First-principles data

[HSE06] Zr₃Ti₂Ag(110) surface (space group #123), film thickness 4.3 Å: density of states within about 0.2 eV of the Fermi level = 0.783 states/eV per atom
[LDA] rock-salt InAs (space group Fm-3m), (110) surface, 12.0 Å film: density of states within about 0.2 eV of the Fermi level = 0.577 states/eV per atom
[r²SCAN] Cr₂HfVN₄ (space group #160): density of states within about 0.2 eV of the Fermi level = 0.329 states/eV per atom, largest spin moment on one atom = 2.629 μB
[r²SCAN] Sc₄SbTe₃ (space group #139): density of states within about 0.2 eV of the Fermi level = 0.635 states/eV per atom
[vdW-DF] PdNiCu₄, slab model of the (110) surface, about 9 Å thick, with gold in place of the outermost copper: density of states within about 0.2 eV of the Fermi level = 0.498 states/eV per atom
[HSE06] MgYAl₄(100) surface (space group #71), film thickness 4.5 Å: density of states within about 0.2 eV of the Fermi level = 0.526 states/eV per atom
[HSEsol] LaCo₂Zn₅, slab model of the (010) surface, thickness ≈ 7 Å, indices referred to the ordered cell, Ga substituted for the outermost Zn (remark: doubtful): density of states within about 0.2 eV of the Fermi level = 0.423 states/eV per atom
[HSE06] Ba₅CaMg₄ (space group #123): density of states within about 0.2 eV of the Fermi level = 0.901 states/eV per atom
[r²SCAN] Y4AlCl5 (space group C2/m), (010) surface, 5.6 Å film: density of states within about 0.2 eV of the Fermi level = 0.713 states/eV per atom
[r2SCAN+rVV10] Ni3Ga2Al (space group P4/mmm), (110) surface, 8.1 Å film: density of states within about 0.2 eV of the Fermi level = 0.494 states/eV per atom
[HISS] Mg₃RhCu₂In₃(101̄0) surface (space group #189), film thickness 13.1 Å (remark: doubtful): density of states within about 0.2 eV of the Fermi level = 0.379 states/eV per atom
[HSE06] Ba₂AgO₄(001) surface (space group #139), film thickness 19.3 Å: density of states within about 0.2 eV of the Fermi level = 0.066 states/eV per atom
[LDA] CoCu4Al5 (space group C2/m), (100) surface, 20.0 Å film: density of states within about 0.2 eV of the Fermi level = 0.391 states/eV per atom
[HISS] Pd₅CuGa₆(010) surface (space group #65), film thickness 19.5 Å: density of states within about 0.2 eV of the Fermi level = 0.261 states/eV per atom
[PBEsol] VNiGe(110) surface (space group #62), film thickness 7.7 Å: density of states within about 0.2 eV of the Fermi level = 0.991 states/eV per atom
[LDA] CdSn2S3 (space group Imm2): density of states within about 0.2 eV of the Fermi level = 0.047 states/eV per atom
[r²SCAN] RuPdO₄(100) surface (space group #65), film thickness 9.5 Å: density of states within about 0.2 eV of the Fermi level = 0.634 states/eV per atom
[PBEsol] ZrRuAl(101̄0) surface (space group #189), film thickness 21.0 Å: density of states within about 0.2 eV of the Fermi level = 0.696 states/eV per atom
[r2SCAN+rVV10] ZrNi₅Al₄(110) surface (space group #123), film thickness 6.1 Å: density of states within about 0.2 eV of the Fermi level = 0.533 states/eV per atom
[r²SCAN] Mg₂RhAu(110) surface (space group #123), film thickness 13.7 Å: density of states within about 0.2 eV of the Fermi level = 0.329 states/eV per atom
[HSE06] Ni₈Sb (space group #139): density of states within about 0.2 eV of the Fermi level = 0.387 states/eV per atom, spin polarisation near the Fermi level = -27.55 %, largest spin moment on one atom = 0.708 μB
[HSE06] Mn₂ZnC, slab model of the (112̄0) surface, around 8 Å in thickness, indices relative to the ordered structure's axes: density of states within about 0.2 eV of the Fermi level = 0.229 states/eV per atom, spin polarisation near the Fermi level = 9.40 %, largest spin moment on one atom = 3.267 μB
[optB88-vdW] La₂RhSn₄(110) surface (space group #38), film thickness 8.1 Å: density of states within about 0.2 eV of the Fermi level = 0.692 states/eV per atom
[HSE06] Sc4InC2S (space group P-6m2): density of states within about 0.2 eV of the Fermi level = 0.102 states/eV per atom
[SCAN+rVV10] Ni₃Ge(100) surface (space group #139), film thickness 7.2 Å: density of states within about 0.2 eV of the Fermi level = 1.136 states/eV per atom
[PBEsol] Mn₃Rh, slab model of the (111) surface, about 8 Å thick, with iron in place of the outermost manganese (remark: doubtful): density of states within about 0.2 eV of the Fermi level = 1.262 states/eV per atom, spin polarisation near the Fermi level = -17.71 %, largest spin moment on one atom = 2.108 μB
[HISS] Cu₂Al(001) surface (space group #141), film thickness 22.2 Å: density of states within about 0.2 eV of the Fermi level = 0.221 states/eV per atom
[PBEsol] Mg₂PdAu₆(010) surface (space group #12), film thickness 3.9 Å: density of states within about 0.2 eV of the Fermi level = 0.389 states/eV per atom
[PBEsol] TiRhSi, slab model of the (100) surface, ~12 Å thick: density of states within about 0.2 eV of the Fermi level = 0.746 states/eV per atom
[HSE03] CaAu₃Zn₃, slab model of the (0001) surface, thickness ≈ 10 Å, indices referred to the ordered cell, Sr substituted for the outermost Ca: density of states within about 0.2 eV of the Fermi level = 0.320 states/eV per atom
[r2SCAN+SOC] HfPt₂(101) surface (space group #139), film thickness 12.7 Å: density of states within about 0.2 eV of the Fermi level = 0.435 states/eV per atom
[r2SCAN+SOC] MgLaRhGe₂(100) surface (space group #119), film thickness 10.4 Å: density of states within about 0.2 eV of the Fermi level = 0.565 states/eV per atom